Calculated properties

amorphous phase of In-Ga-Zn-O with 4:1:1 cation stoichiometry, In atom (bonded to 5 O at 2.08 to 2.22 Å), defect-free, quenched sample 7 by r²SCAN with semicore states (remark: such values missed their lab check, which had only other elements; a learned potential made the glass) => quadrupole coupling constant C_Q of ¹¹⁵In -177 MHz
non-crystalline In-Ga oxide of metal composition In:Ga = 2:1, In atom (bonded to 6 O; 2.54 Å from the defect) at interstitial H (charge -1; as a hydroxyl; nearest metals In at 2.5 Å, Ga at 2.7 Å, In at 2.8 Å, In at 2.8 Å and Ga at 2.9 Å) by LAK on r²SCAN geometries (remark: such values missed their lab check, which had only other elements; a learned potential made the glass; it may ionize in a larger cell; metals trap two of the electrons, and in HSE06 such forms are almost never as stable as charge +1; includes a lasting rearrangement of the glass) => quadrupole coupling constant C_Q of ¹¹⁵In 122 MHz
non-crystalline In-Ga oxide of metal composition In:Ga = 1:2, In atom (bonded to 4 O and 1 H; to 5 O without the defect; 1.96 Å from the defect) at an O vacancy holding one H (charge +1; as H on metal; the missing O was bonded to 1 In and 2 Ga; nearest metals Ga at 1.9 Å, In at 2.2 Å, Ga at 2.3 Å, Ga at 3.1 Å and Ga at 3.7 Å) by HSE06 on r²SCAN geometries (remark: such values missed their lab check, which had only other elements; a learned potential made the glass) => quadrupole coupling constant C_Q of ¹¹⁵In 357 MHz
amorphous phase of In-Ga-Zn-O with 10:1:1 cation stoichiometry, In atom (bonded to 5 O; 3.58 Å from the defect) at an O vacancy with one H 3.3 Å away (charge -1; as H on metal; the missing O was bonded to 2 Ga and 1 Zn; the metals nearest to the vacant site are Ga at 1.6 Å, In at 2.0 Å, Ga at 2.2 Å, Zn at 3.3 Å and In at 3.7 Å) by HSE06 on r²SCAN geometries (remark: such values missed their lab check, which had only other elements; a learned potential made the glass; it may ionize in a larger cell; metals trap two of the electrons, and in HSE06 such forms are almost never as stable as charge +1; includes a lasting rearrangement of the glass) => quadrupole coupling constant C_Q of ¹¹⁵In 95 MHz
amorphous In-Ga-Zn oxide (In:Ga:Zn = 2:1:3), In atom (bonded to 5 O; to 6 O without the defect; 2.60 Å from the defect) at an O vacancy with one H 2.6 Å away (charge -1; as H on metal; the missing O was bonded to 3 In and 1 Zn; the metals nearest to the vacant site are In at 1.8 Å, Zn at 2.3 Å, In at 2.3 Å, In at 2.6 Å and Zn at 2.8 Å) by r²SCAN (remark: such values missed their lab check, which had only other elements; a learned potential made the glass; it may ionize in a larger cell; metals trap two of the electrons, and in HSE06 such forms are almost never as stable as charge +1) => quadrupole coupling constant C_Q of ¹¹⁵In 235 MHz, quadrupole asymmetry parameter η 0.66
amorphous In-Ga-Zn oxide (In:Ga:Zn = 5:1:6), In atom (bonded to 4 O; 3.43 Å from the defect) at an O vacancy with one H 3.7 Å away (charge -1; as H on metal; the missing O was bonded to 2 In and 2 Zn; the metals nearest to the vacant site are Zn at 1.8 Å, In at 2.0 Å, Zn at 2.3 Å, In at 2.7 Å and In at 3.4 Å) by HSE06 on r²SCAN geometries (remark: such values missed their lab check, which had only other elements; a learned potential made the glass; it may ionize in a larger cell; metals trap two of the electrons, and in HSE06 such forms are almost never as stable as charge +1; the sign means little, as η is near 1) => quadrupole coupling constant C_Q of ¹¹⁵In -242 MHz
amorphous In-Ga oxide (In:Ga = 1:1), In atom (with a share of the trapped electrons; neighbours O at 2.07, 2.17, 2.32 and 2.45 Å; nearest metal Ga at 2.96 Å; 1.64 Å from the defect) at an O vacancy (charge 0; the missing O was bonded to 3 In and 1 Ga; nearest metals In at 1.6 Å, In at 2.0 Å, Ga at 2.4 Å, In at 2.4 Å and In at 3.7 Å) by LAK on r²SCAN geometries (remark: such values missed their lab check, which had only other elements; a learned potential made the glass; the sign means little, as η is near 1) => quadrupole coupling constant C_Q of ¹¹⁵In -315 MHz, quadrupole asymmetry parameter η 0.94
amorphous In₂O₃, In atom (bonded to 4 O at 2.03 to 2.11 Å), defect-free, quenched sample 7 by LAK on r²SCAN geometries (remark: such values missed their lab check, which had only other elements; a learned potential made the glass) => quadrupole coupling constant C_Q of ¹¹⁵In -275 MHz
amorphous phase of In-Ga-Zn-O with 5:1:3 cation stoichiometry, In atom (bonded to 4 O; to 5 O without the defect; 2.58 Å from the defect) at an O vacancy (charge +2; the missing O was bonded to 2 In and 2 Zn; nearest metals Zn at 2.4 Å, In at 2.6 Å, Zn at 2.6 Å, In at 2.7 Å and In at 3.3 Å) by LAK on r²SCAN geometries (remark: such values missed their lab check, which had only other elements; a learned potential made the glass; includes a lasting rearrangement of the glass) => quadrupole coupling constant C_Q of ¹¹⁵In 211 MHz
non-crystalline In-Zn oxide of metal composition In:Zn = 2:1, In atom (bonded to 5 O; to 4 O without the defect; 2.71 Å from the defect) at interstitial H (charge -1; as a hydroxyl; nearest metals In at 2.4 Å, In at 2.5 Å, Zn at 2.6 Å, In at 2.7 Å and In at 2.8 Å) by HSE06 on r²SCAN geometries (remark: such values missed their lab check, which had only other elements; a learned potential made the glass; it may ionize in a larger cell; metals trap two of the electrons, and in HSE06 such forms are almost never as stable as charge +1; includes a lasting rearrangement of the glass) => quadrupole coupling constant C_Q of ¹¹⁵In 206 MHz
amorphous phase of In-Ga-Zn-O with 2:1:2 cation stoichiometry, In atom (bonded to 5 O; 2.59 Å from the defect) at interstitial H (charge -1; as a hydroxyl; nearest metals In at 2.6 Å, In at 2.6 Å, Zn at 2.8 Å, In at 2.9 Å and Zn at 3.1 Å) by HSE06 on r²SCAN geometries (remark: such values missed their lab check, which had only other elements; a learned potential made the glass; it may ionize in a larger cell; metals trap two of the electrons, and in HSE06 such forms are almost never as stable as charge +1) => quadrupole coupling constant C_Q of ¹¹⁵In -255 MHz
non-crystalline In-Zn oxide of metal composition In:Zn = 1:1, In atom (bonded to 6 O at 2.14 to 2.29 Å), defect-free, quenched sample 6 by r²SCAN with semicore states (remark: such values missed their lab check, which had only other elements; a learned potential made the glass) => quadrupole coupling constant C_Q of ¹¹⁵In -79 MHz
amorphous phase of In-Ga-Zn-O with 2:3:1 cation stoichiometry, In atom (bonded to 5 O; to 6 O without the defect; 3.02 Å from the defect) at interstitial H (charge -1; as a hydroxyl; nearest metals Zn at 2.3 Å, Zn at 2.4 Å, In at 2.6 Å, Ga at 2.6 Å and Ga at 2.7 Å) by HSE06 on r²SCAN geometries (remark: such values missed their lab check, which had only other elements; a learned potential made the glass; metals trap two of the electrons, and in HSE06 such forms are almost never as stable as charge +1; includes a lasting rearrangement of the glass) => quadrupole coupling constant C_Q of ¹¹⁵In 216 MHz
amorphous In-Ga-Zn oxide (In:Ga:Zn = 1:3:2), In atom (bonded to 6 O at 2.08 to 2.42 Å), defect-free, quenched sample 8 by r²SCAN with semicore states (remark: such values missed their lab check, which had only other elements; a learned potential made the glass) => quadrupole coupling constant C_Q of ¹¹⁵In -123 MHz
amorphous InGaZnO₄, In atom (bonded to 6 O; 3.70 Å from the defect) at an O vacancy holding one H (charge -1; as H on metal; the missing O was bonded to 2 In and 2 Zn; nearest metals Zn at 1.8 Å, Zn at 2.0 Å, In at 2.1 Å, In at 2.6 Å and Zn at 3.8 Å) by r²SCAN (remark: such values missed their lab check, which had only other elements; a learned potential made the glass; it may ionize in a larger cell; metals trap two of the electrons, and in HSE06 such forms are almost never as stable as charge +1) => quadrupole coupling constant C_Q of ¹¹⁵In -95 MHz, quadrupole asymmetry parameter η 0.51
amorphous In-Zn oxide (In:Zn = 5:1), In atom (bonded to 5 O at 2.07 to 2.33 Å), defect-free, quenched sample 7 by r²SCAN with semicore states (remark: such values missed their lab check, which had only other elements; a learned potential made the glass) => quadrupole coupling constant C_Q of ¹¹⁵In 163 MHz